DFT results

Formula, Symmetry, Method, Result
InHg2Se3I, P1, r²SCAN+rVV10, highest hole effective mass in any crystal direction 4.04 m₀; separation ΔE between the top valence band and the next lower band at the hole band edge 0.21 eV; smallest splitting between the lowest and next conduction bands near the conduction band minimum 1.41 eV; minimum VB1–VB2 splitting over states near the VBM 0.14 eV; magnitude of the exchange splitting of the conduction band edge 0.00 eV; magnitude of the exchange splitting of the valence band edge 0.00 eV
GaTeI, Pnnm, r²SCAN+rVV10, highest hole effective mass in any crystal direction 39.18 m₀; separation ΔE between the top valence band and the next lower band at the hole band edge 0.01 eV; smallest splitting between the lowest and next conduction bands near the conduction band minimum 0.00 eV; minimum VB1–VB2 splitting over states near the VBM 0.00 eV
Sr3MgGe2O8, C2/c, r2SCAN, highest hole effective mass in any crystal direction 15.86 m₀; separation ΔE between the top valence band and the next lower band at the hole band edge 0.03 eV; smallest splitting between the lowest and next conduction bands near the conduction band minimum 0.83 eV; minimum VB1–VB2 splitting over states near the VBM 0.00 eV; magnitude of the exchange splitting of the conduction band edge 0.00 eV; magnitude of the exchange splitting of the valence band edge 0.00 eV
Sr3PbS4, Pm-3m, r2SCAN, highest hole effective mass in any crystal direction 0.21 m₀; separation ΔE between the top valence band and the next lower band at the hole band edge 1.43 eV; smallest splitting between the lowest and next conduction bands near the conduction band minimum 0.00 eV; minimum VB1–VB2 splitting over states near the VBM 1.32 eV; magnitude of the exchange splitting of the conduction band edge 0.00 eV; magnitude of the exchange splitting of the valence band edge 0.00 eV
lutetium beryllium aluminum carbide LuBeAlC2, P3m1, r²SCAN+rVV10, highest hole effective mass in any crystal direction 0.57 m₀; separation ΔE between the top valence band and the next lower band at the hole band edge 0.00 eV; smallest splitting between the lowest and next conduction bands near the conduction band minimum 2.87 eV; minimum VB1–VB2 splitting over states near the VBM 0.00 eV; limited DOS effective mass of electrons 1.44 m₀
magnesium zinc oxide Mg3ZnO4, Cmmm, r2SCAN, highest hole effective mass in any crystal direction 4.74 m₀; separation ΔE between the top valence band and the next lower band at the hole band edge 0.02 eV; smallest splitting between the lowest and next conduction bands near the conduction band minimum 3.59 eV; minimum VB1–VB2 splitting over states near the VBM 0.00 eV
LiOH, P4/nmm, r2SCAN, highest hole effective mass in any crystal direction 4.18 m₀; separation ΔE between the top valence band and the next lower band at the hole band edge 0.00 eV; smallest splitting between the lowest and next conduction bands near the conduction band minimum 2.36 eV; minimum VB1–VB2 splitting over states near the VBM 0.00 eV
rock-salt LaP, Fm-3m, r2SCAN, highest hole effective mass in any crystal direction 0.379 m₀; separation ΔE between the top valence band and the next lower band at the hole band edge 0.00 eV; n-type Nv*K* 5.5
double perovskite TaInBa2O6, -, r2SCAN, highest hole effective mass in any crystal direction 2.14 m₀; separation ΔE between the top valence band and the next lower band at the hole band edge 0.00 eV; smallest splitting between the lowest and next conduction bands near the conduction band minimum 0.00 eV; minimum VB1–VB2 splitting over states near the VBM 0.00 eV
rubidium iron zinc arsenide RbFeZnAs2, I-4m2, r2SCAN, highest hole effective mass in any crystal direction 0.62 m₀; separation ΔE between the top valence band and the next lower band at the hole band edge 0.95 eV; smallest splitting between the lowest and next conduction bands near the conduction band minimum 0.17 eV; minimum VB1–VB2 splitting over states near the VBM 0.84 eV
TiSb12O20, I23, r2SCAN, highest hole effective mass in any crystal direction 1.68 m₀; separation ΔE between the top valence band and the next lower band at the hole band edge 0.00 eV; smallest splitting between the lowest and next conduction bands near the conduction band minimum 0.00 eV; minimum VB1–VB2 splitting over states near the VBM 0.00 eV; magnitude of the exchange splitting of the conduction band edge 0.00 eV; magnitude of the exchange splitting of the valence band edge 0.00 eV
InOI, Pmmn, r2SCAN, highest hole effective mass in any crystal direction 44.29 m₀; separation ΔE between the top valence band and the next lower band at the hole band edge 0.17 eV; smallest splitting between the lowest and next conduction bands near the conduction band minimum 2.09 eV; minimum VB1–VB2 splitting over states near the VBM 0.00 eV; mean intralayer effective mass of holes with the r²SCAN functional 0.67 m₀
stishovite (SiO2), P42/mnm, r2SCAN, highest hole effective mass in any crystal direction 1.83 m₀; separation ΔE between the top valence band and the next lower band at the hole band edge 0.88 eV; smallest splitting between the lowest and next conduction bands near the conduction band minimum 1.11 eV; minimum VB1–VB2 splitting over states near the VBM 0.80 eV; magnitude of the exchange splitting of the conduction band edge 0.00 eV; magnitude of the exchange splitting of the valence band edge 0.00 eV
ScSeI, Pmmn, r²SCAN+rVV10, highest hole effective mass in any crystal direction 1.591 m₀; separation ΔE between the top valence band and the next lower band at the hole band edge 0.17 eV; limited DOS effective mass of electrons 2.57 m₀
KGeSb, P6_3mc, r²SCAN+rVV10, highest hole effective mass in any crystal direction 1.37 m₀; separation ΔE between the top valence band and the next lower band at the hole band edge 0.67 eV; smallest splitting between the lowest and next conduction bands near the conduction band minimum 0.46 eV; minimum VB1–VB2 splitting over states near the VBM 0.52 eV; heavier-carrier mean m* 0.34 m₀; contrast in directionality between electrons and holes 24.6
sodium tin arsenide NaSnAs, P6_3mc, r²SCAN+rVV10, highest hole effective mass in any crystal direction 2.62 m₀; separation ΔE between the top valence band and the next lower band at the hole band edge 1.16 eV; smallest splitting between the lowest and next conduction bands near the conduction band minimum 0.88 eV; minimum VB1–VB2 splitting over states near the VBM 0.23 eV; hole Fermi surface complexity factor 19.8